{"compound": "amorphous InGaZnO4 of low density (5.24 g/cm³)", "system": "O atom (bonded to 2 Ga and 1 Zn; 3.50 Å from the defect) at an O vacancy holding one H (charge -1; as H on metal; the missing O was bonded to 1 In and 2 Zn; nearest metals Zn at 1.9 Å, In at 2.4 Å, Zn at 2.8 Å, Ga at 3.2 Å and Ga at 3.4 Å)", "method": "r2SCAN", "remark": "such values missed their lab check; a learned potential made the glass; metals trap two of the electrons, and in HSE06 such forms are almost never as stable as charge +1", "¹⁷O quadrupolar coupling constant C_Q [MHz]": 5.90, "electric-field-gradient (EFG) asymmetry η": 0.37}